{"formula": "Mg₂ZnAs₂", "sg": "P3m1", "xc": "HSE06", "formation energy [eV/atom]": -0.58}
{"formula": "Na₂Sm₂Ti₃O₁₀", "sg": "I4/mmm", "xc": "HSE06", "formation energy [eV/atom]": -3.09}
{"formula": "TmRuP", "sg": "Pnma", "xc": "r2SCAN", "formation energy [eV/atom]": -1.19}
{"formula": "Mg₃ZnN", "sg": "Pm3̄m", "xc": "r2SCAN", "formation energy [eV/atom]": -0.38}